DFT results

compound  space group  functional  result
monoclinic Cs2ScTiO3N  P21/m, No. 11  HSE06  calculated smallest direct gap 3.52 eV
smithsonite (zinc carbonate)  R-3c, No. 167  HSE06  calculated smallest direct gap 6.82 eV
rhombohedral Li3CdAsSe  R-3m, No. 166  HSE06  calculated smallest direct gap 1.78 eV
Ba3In2O5Cl2  I4/mmm  HSE06  calculated smallest direct gap 3.85 eV; calculated energy gap including spin-orbit interaction 2.92 eV
monoclinic Ca8Cu2O9  C2/m, No. 12  HSE06  calculated smallest direct gap 3.73 eV
rhombohedral MgAl28O42  R3, No. 146  HSE06  calculated smallest direct gap 3.12 eV
orthorhombic ZnIn2SiN4  Pmn21, No. 31  r2SCAN  calculated smallest direct gap 1.65 eV
KMgAl3N4  P-1  HSE06  calculated smallest direct gap 4.80 eV; crystal density 3.11 g/cm^3; energy relative to competing phases 38 meV per atom